Calculated properties

| Formula | Space group | Case | Method | Remark | Formation energy [eV/atom] | experiment |
|---|---|---|---|---|---|---|
| trigonal ZrPbBr6 | P312 | atomically thin sheet, 1L | LDA | doubtful: it includes the strain energy of another functional's geometry | -1.48 | - |
| tetragonal BiSb3O4Br4 | I4mm | - | SevenNet-l3i5+D3(BJ) (machine-learned potential) | - | -1.24 | - |
| hexagonal TaSiC2 | P63mc | - | PBE | - | 0.09 | - |
| orthorhombic AlZr2HfC4 | Pmmm | - | LAK | doubtful: it includes the strain energy of another functional's geometry | -0.48 | - |
| α-GeSe | Pnma | - | optB88-vdW | doubtful: it includes the strain energy of another functional's geometry | -0.26 | formation enthalpy = -50.3 kJ/mol (298.15 K, fluorine combustion calorimetry) |
| MnP-type nickel germanide | - | - | LDA | - | -0.39 | - |
| monoclinic Zr2Hf4C5N | Cm | - | PBEsol | - | -1.19 | - |
| Sn3PbSe4 | Pm-3m | - | AM05 | - | -0.44 | - |
| orthorhombic VWS4 | Pmmn | - | optB88-vdW | - | -1.11 | - |
| orthorhombic GaAu | Pnma | - | RPBE | doubtful: it includes the strain energy of another functional's geometry | -0.24 | - |
| monoclinic Pb6S3Se2Te | C2/m | - | PET-MAD-S 1.6 (machine-learned potential) | - | -0.65 | - |
| orthorhombic GaInSTe | Pmn21 | - | MACE-MPA-0+D3(BJ) (machine-learned potential) | - | -0.37 | - |
| NaBH4 | P42/nmc | - | LDA | doubtful: it includes the strain energy of another functional's geometry | -0.43 | NaBH4 (Fm-3m): formation enthalpy = -188.6 kJ/mol (298 K) |
| NiClI | R3m | - | LDA | - | -0.52 | - |
| cubic ordered Cs0.25Rb0.75H | Pm-3m | - | SevenNet-0+D3(BJ) (machine-learned potential) | - | -0.26 | - |
| trigonal ZnHgCd2S4 | P3m1 | - | rSCAN | - | -0.70 | - |
| Ta5NbAs2P4 | Cm | - | MACE-MPA-0 (machine-learned potential) | - | -0.76 | - |
| monoclinic AlGa4Sb2As3 | Cm | - | optB88-vdW | - | -0.29 | - |
| monoclinic Au5Fe3 | P2/m | - | LDA | - | 0.25 | - |
| RuZnB4 | Pmm2 | - | PBE | - | 0.19 | - |
| rhombohedral TiCuO2 | R-3m | - | SevenNet-l3i5 (machine-learned potential) | - | -1.96 | - |
| monoclinic Hg4S2TeSe | Pm | - | PBEsol | - | -0.15 | - |
| tetragonal TiTaPN | I-4m2 | - | SevenNet-0 (machine-learned potential) | - | -1.00 | - |
| monoclinic Ag3LiBr4 | C2/m | - | PBE | - | -0.68 | - |